When cubic perovskite BaIrO₃ is calculated with DFT-LDA, the P-wave velocity is 5.60 km s⁻¹, the shear-wave speed is 2.87 km s⁻¹ and the Θ_D is 413 K. In experiments on BaIrO3 (3C), the Debye temperature is 335 K (calorimetric, low-temperature specific heat).